Computed values

bulk NiF2 (P42/mnm), etch reaction NiF2(s) + CH4(g) → NiF(CH3)(g) + HF(g) | HSE06-D3(BJ)//r2SCAN+rVV10 (remark: only r2SCAN+rVV10 has a lab check's verdict) | overall reaction energy per removed atom: 4.45 eV
periodic bulk crystal of NiCl<sub>2</sub> (R-3m), etch reaction NiCl2(s) + Hacac(g) → NiCl(acac)(g) + HCl(g) | RPBE//r2SCAN+rVV10 (remark: only r2SCAN+rVV10 has a lab check's verdict) | overall reaction energy per removed atom: 0.88 eV
(101) facet of anatase TiO<sub>2</sub>, fluorinated with 10.3 F per nm², reaction Ti* + 4 F* + Al(CH3)3(g) → Ti vacancy + TiF3(CH3)(g) + AlF(CH3)2(g) at a top Ti atom (originally bonded to 4 O and 2 F), 1.16 nm^2 surface supercell | ωB97M-V//r2SCAN+rVV10 (remark: r2SCAN+rVV10 missed its lab check on which materials etch) | overall reaction energy per removed atom: 3.41 eV
fluorine-passivated α-Al<sub>2</sub>O<sub>3</sub>(0001) with 10.2 fluorine atoms per nm², reaction Al* + 3 F* + 3 Hacac(g) → Al vacancy + Al(acac)3(g) + 3 HF(g) at a top Al atom (originally bonded to 3 F and 3 O), 1.37 nm² supercell with the surface rebuilt | RPBE//r2SCAN+rVV10 (remark: r2SCAN+rVV10 missed its lab check on which materials etch; the starting site has a lower form; the surface has many rebuilt forms, and lower ones may exist) | overall reaction energy per removed atom: 2.64 eV
α-AlF<sub>3</sub>(01-12) with a single AlF<sub>3</sub> ad-unit, reaction Al* + 3 F* + 2 C2H6(g) → AlF(C2H5)2(g) + 2 HF(g) at the added Al atom (originally bonded to 5 F), 1.92 nm^2 surface supercell | rev-vdW-DF2//r2SCAN+rVV10 (remark: r2SCAN+rVV10 missed its lab check on which materials etch) | overall reaction energy per removed atom: 6.66 eV
bulk Ga2O3 (C2/m), etch reaction 1/2 Ga2O3(s) + 3 HCl(g) + TMEDA(g) → GaCl3(TMEDA)(g) + 1.5 H2O(g) (TMEDA = tetramethylethylenediamine) | RPBE//r2SCAN+rVV10 (remark: only r2SCAN+rVV10 has a lab check's verdict) | overall reaction energy per removed atom: -1.80 eV
fluorinated bixbyite Y<sub>2</sub>O<sub>3</sub>(111) with 3.1 F/nm², reaction Y* + 3 F* + 2 Sn(acac)2(g) → Y vacancy + YF(acac)2(g) + 2 SnF(acac)(g) at a top Y atom (originally bonded to 3 O and 3 F), 1.94 nm^2 surface supercell | RPBE//r2SCAN+rVV10 (remark: r2SCAN+rVV10 missed its lab check on which materials etch) | overall reaction energy per removed atom: 4.22 eV
bulk ZrF4 (C2/c), etch reaction ZrF4(s) + NH3(g) → ZrF4(NH3)(g) | r2SCAN+rVV10 | overall reaction energy per removed atom: 1.53 eV
periodic bulk crystal of BaF<sub>2</sub> (Fm-3m), etch reaction BaF2(s) + 2 Hacac(g) → Ba(acac)2(g) + 2 HF(g) | rev-vdW-DF2//r2SCAN+rVV10 (remark: only r2SCAN+rVV10 has a lab check's verdict) | overall reaction energy per removed atom: 3.37 eV
periodic bulk crystal of La<sub>2</sub>O<sub>3</sub> (P-3m1), etch reaction 1/2 La2O3(s) + 3 Hhfac(g) → La(hfac)3(g) + 1.5 H2O(g) | HSE06-D3(BJ)//r2SCAN+rVV10 (remark: only r2SCAN+rVV10 has a lab check's verdict) | overall reaction energy per removed atom: -0.67 eV
HfF<sub>4</sub> in the amorphous phase, reaction Hf* + 4 F* + PMe3(g) → Hf vacancy + HfF4(PMe3)(g) at a top Hf atom (originally bonded to 6 F), 1.39 nm^2 surface supercell | r2SCAN+rVV10 (remark: not checked against measurements; one site of one small amorphous model) | overall reaction energy per removed atom: 2.00 eV
MgF<sub>2</sub> (110), reaction Mg* + 2 F* + 2 CO(g) → Mg vacancy + MgF2(CO)2(g) at a top Mg atom (originally bonded to 5 F), 1.58 nm^2 surface supercell | RPBE//r2SCAN+rVV10 (remark: not checked against measurements) | overall reaction energy per removed atom: 3.77 eV
CoCl<sub>2</sub> (10-14), reaction Co* + 2 Cl* + PEt3(g) → Co vacancy + CoCl2(PEt3)(g) at a top Co atom (originally bonded to 5 Cl), 1.49 nm^2 surface supercell | HSE06-D3(BJ)//r2SCAN+rVV10 (remark: not checked against measurements; another spin state is close in energy) | overall reaction energy per removed atom: 1.45 eV
LaF3(0001), reaction La* + 3 F* + 2 C2H6(g) → La vacancy + LaF(C2H5)2(g) + 2 HF(g) at a top La atom (originally bonded to 9 F), 1.33 nm² cell | rev-vdW-DF2//r2SCAN+rVV10 (remark: r2SCAN+rVV10 missed its lab check on which materials etch) | overall reaction energy per removed atom: 10.83 eV
periodic bulk crystal of InF<sub>3</sub> (R-3c), etch reaction InF3(s) + 2 H(Me2amd)(g) → InF(Me2amd)2(g) + 2 HF(g) (Me2amd = N,N'-dimethylacetamidinate) | RPBE//r2SCAN+rVV10 (remark: only r2SCAN+rVV10 has a lab check's verdict) | overall reaction energy per removed atom: 1.61 eV
HfF4(100), reaction Hf* + 4 F* + 3 CF3COOH(g) → Hf vacancy + HfF(CF3COO)3(g) + 3 HF(g) at a top Hf atom (originally bonded to 6 F), 1.52 nm² cell | ωB97M-V//r2SCAN+rVV10 (remark: r2SCAN+rVV10 missed its lab check on which materials etch) | overall reaction energy per removed atom: 4.07 eV